Calculated properties

## ZrHfTeSe [Pm, no. 6], SL with (m, n) = (2, 2)
HSE results
electronic DOS in a window of about ±0.4 eV centered on the Fermi energy: 0.276 states/eV per atom